Simulation summary

vacancy-ordered double perovskite Cs2WCl6 (Fm-3m), (111) surface, 12.2 Å film | DFT-PBE (remark: doubtful: the average over energy may be far from the value at the Fermi level itself, and can even change the other way) | density of states within about 0.2 eV of the Fermi energy 1.524 states/eV per atom
Ti2ZrCN2 (I4mm, no. 107) | PET-OMat-S (machine-learned potential) | c44 144.7 GPa | polycrystalline Poisson's ratio ν (Hill average) 0.234 | longitudinal sound velocity v_l (polycrystalline) 8.862 km s⁻¹ | isotropic aggregate V_S 5.225 km s⁻¹ | θ_D from elastic constants 780.1 K
AlCl3 (Pm-3m, no. 221) | vdW-DF-cx (remark: doubtful) | harmonic mean of the directional hole effective masses 1.061 m_0
TiTaAl2 (P2/m), Ge substituting for Al (next to 6 Al, 2 Ta and 4 Ti), 1 in 18 | DFT-r2SCAN | energy of substitution -0.10 eV
Sn3TeSe5, sheet | DFT-PBEsol | harmonic mean of the directional hole effective masses 0.370 m_0
hcp Tc (P63/mmc), (10-10) surface, 11.8 Å film | DFT-PBEsol | workfunction 4.60 eV [measured: Tc (P63/mmc): work function = 4.58 eV (polycrystal)]
ZrTiN2 (110) (P4/mmm, no. 123), slab thickness = 6.7 Å | MACE-MPA-0 (machine-learned potential) | γ_surf 1.35 J/m²
Hf4ZrN5 (C2/m, no. 12), H_N (site 3 of 3), substituted fraction x = 1/15 | DFT-PBE (remark: doubtful: it includes the strain energy of another functional's geometry) | energy of substitution 3.27 eV
LaFeSi (P4/nmm, no. 129) | DFT-PBEsol | cell volume per atom 19.2 Å³/atom
SiGeAsP, sheet | PET-OMat-S (machine-learned potential) | mixing energy relative to isostructural Ge2AsP and Si2AsP sheets 5.858 meV/atom
HgCd2ZnO4 (11-20) (P3m1, no. 156), slab thickness = 3.5 Å | vdW-DF2 (remark: doubtful: it includes the strain energy of another functional's geometry) | γ_surf 0.66 J/m²
NbMo2TaS8 (P-6m2, no. 187), neutral Ta_Mo, simulation box of 36 atoms | PBE+D3(BJ) | average outward displacement of the defect's nearest neighbors 0.034 Å | maximum atomic displacement in the host lattice 0.037 Å
TiGaSb (100) (Fdd2, no. 43), slab thickness = 3.9 Å | DFT (LDA) | γ_surf 1.35 J/m²
rock-salt SnTe (001), slab thickness = 15.7 Å | PET-OMat-S (machine-learned potential) | γ_surf 0.15 J/m²
TaNbN2 (Imm2) | SevenNet-0 (machine-learned potential) | formation energy from the elements -0.99 eV/atom
GaAlNP (11-20) (P3m1, no. 156), slab thickness = 3.5 Å | DFT (LDA) | electron affinity 3.37 eV
CdSiCTe (R3m) | DFT-PBEsol | density of states within about 0.4 eV of the Fermi energy 0.205 states/eV per atom
Ca6SnGeO2 (P4/mmm, no. 123) | DFT-PBE | calculated band gap 0.00 eV
Au3Ag2Cu7 (P-4m2, no. 115), Mn_Cu (site 2 of 4), 14.3% Mn doping | WC | density of states within about 0.4 eV of the Fermi energy 0.359 states/eV per atom | spin polarisation near the Fermi level -27.42 % | total magnetic moment per cell 4.235 Bohr magnetons | largest single-site spin moment (m_max) 3.890 Bohr magnetons
MgSn3O4 (Pmm2), sheet, 1 layer | DFT (LDA) (remark: doubtful: it includes the strain energy of another functional's geometry) | formation energy from the elements -1.69 eV/atom
In4As3Sb (P3m1), (11-20) surface, 8.9 Å film | DFT-PBE | ⟨d_NN⟩ 2.675 Å | slab thickness between the outermost nuclei 7.729 Å | minimum distance between any two atoms 2.626 Å
Ga2Te3 (010) (Cc, no. 9), slab thickness = 12.9 Å | DFT-PBE | electron affinity 4.31 eV
Pd, (10-10) film, ~9 Å thick | DFT-PBEsol | a 2.719 Å | lattice parameter b 4.565 Å | ⟨d_NN⟩ 2.657 Å | vertical distance between the top and bottom atoms 6.941 Å
YPdAl (P31m, no. 157), neutral Vac_Pd (next to 3 Al and 6 Y), 27-atom supercell, elemental reference states | DFT-PBE (remark: doubtful: it includes the strain energy of another functional's geometry) | E_form 2.19 eV